Calculated properties

Within revPBE, Na2NbBiO6 in #148 is found to have an E_f of -1.61 eV/atom. ZrSi5Ge6 in #8 was studied in SevenNet-l3i5 (machine-learned potential), where its wavenumber of the lowest-lying optical phonon at the Brillouin zone centre (negative if imaginary) equals 59.97 cm-1. Within r2SCAN0, NaLaTi2O6 in P4/mmm is found to have a calculated Eg of 4.52 eV. BaPb3 in R-3m (+1.5% shear strain between [0001] and [11-20]) was studied in DFT (r2SCAN), where its average nearest-neighbor distance equals 3.373 Å, its shortest Ba–neighbor distance in the first coordination shell equals 3.692 Å and its longest Ba bond length in the first coordination shell equals 3.787 Å.